Simulation summary

Au4ZnHgGe2S8 [Pm, No. 6] by DFT (PBEsol) => CBM effective mass 0.39 m0
Mg2Sc3Pd4, (0001) surface slab, slab thickness of about 9 Å, indexed in the ordered cell, Sc atoms nearest the surface replaced with Y by DFT (r2SCAN) => near-Fermi-level density of states (DOS, window half-width ≈ 0.2 eV) 0.658 states/eV per atom
(10-10)-oriented Ti3TaSn2 surface [P-3m1, No. 164], slab thickness = 8.1 Å by DFT (r2SCAN) => surface energy σ 1.77 J/m²
Au9Sn [C2/m] by PET-OMat-S (machine-learned potential) => bulk modulus K 116 GPa
MgCd2Y3Cu3 [Amm2, No. 38] by DFT (LDA) => volume per atom 19.5 Å3/atom
TiAl6 [C2/m], neutral Al vacancy (next to 12 Al), 56-atom cell by DFT (r2SCAN) => mean radial displacement of the defect's first coordination shell (positive outward) -0.014 angstrom, maximum host-atom displacement 0.070 angstrom
Pd7Au3 [C2/m, No. 12] by v2-sregTM => near-Fermi-level density of states (DOS, window half-width ≈ 0.2 eV) 1.230 states/eV per atom
barium ruthenium trioxide [P6_3mc, No. 186], F(O), 8.33% F doping by DFT (LDA) (remark: doubtful: the cells may differ in a second way, such as a distortion that only some of them made, so their differences needn't come from the stated change) => near-Fermi-level density of states (DOS, window half-width ≈ 0.4 eV) 0.571 states/eV per atom
Li2MnBr5 [Cm, No. 8], Ni(Mn), 1/4 substitution by r2SCAN+rVV10 => net magnetic moment of the simulation cell (spin only) 3 Bohr magnetons, maximum local spin moment 3.849 Bohr magnetons
(110)-oriented Heusler NbCo2Al surface, slab thickness = 8.3 Å by DFT (LDA) => magnetic moment per atom 0.00 Bohr magnetons per atom
(11-20)-oriented YNi4GaAl2 surface [R-3m, No. 166], slab thickness = 4.0 Å by HISS => computed band gap E_g 0.00 eV
VCo3 [Pm-3m], Au substituting for Co, 1 in 24 by DFT (r2SCAN) => near-Fermi-level density of states (DOS, window half-width ≈ 0.4 eV) 0.815 states/eV per atom
TiFe3C [Pm-3m, No. 221], W(Ti), 1/8 substitution by rMS-RPBEl => near-Fermi-level density of states (DOS, window half-width ≈ 0.4 eV) 0.575 states/eV per atom
germanium(II) sulfide [P3m1, No. 156], nanosheet, 5L by r2SCAN+rVV10 => cleavage energy E_cl 0.38 J/m²
Hf2CoNi2Si4 [P3m1, No. 156], neutral Si(i), 36-atom host supercell by DFT (r2SCAN) => maximum host-atom displacement 0.349 angstrom
Cr8N [P42/mnm] by SevenNet-l3i5 (machine-learned potential) => lowest q = 0 optical phonon frequency ν_opt (minus sign if imaginary) 67.98 1/cm
thortveitite-type scandium digermanate, Pd(Ge), 1/6 substitution by HSEsol => computed width of the largest electronic gap close to E_F 2.130 eV, computed E_LUMO − E_HOMO 2.130 eV
V6IrNi [Pm-3, No. 200], Au(Ir), 1/4 substitution by PET-OMat-S (machine-learned potential) => ΔE_sub 1.77 eV
TiNbVIr, (110) surface slab, approximately 13 Å thick, with Pt on the outermost Ir sites by hybrid DFT (HSE06) => computed band gap E_g 0.00 eV
ordered HfAs0.5P0.5 [R-3m, No. 166] by MACE-MPA-0 (machine-learned potential) => formation energy per atom -1.11 eV atom⁻¹
Ta5W4Pd [P4/mmm, No. 123], neutral V(Ta) (next to 4 Pd, 6 Ta and 4 W), 40-atom host supercell by DFT (r2SCAN) => near-Fermi-level density of states (DOS, window half-width ≈ 0.4 eV) 0.675 states/eV per atom
orthorhombic copper metagermanate by TM (remark: not the ground state) => maximum local spin moment 0.670 Bohr magnetons
LaRh2P2 [P3221], neutral La-on-Rh antisite (site 2 of 2), 30-atom cell, from the pure elements by hybrid DFT (HSE06) (remark: doubtful: it includes the strain energy of another functional's geometry) => formation enthalpy 3.00 eV
chalcopyrite ZnSiAs2 [I-42d], Bi substituting for As, 1 in 16 by hybrid DFT (HSE06) => computed width of the largest electronic gap close to E_F 1.609 eV, computed E_LUMO − E_HOMO 1.609 eV [measured: undoped ZnSiAs2 (chalcopyrite, I-42d): band gap = 1.7 eV (298 K)]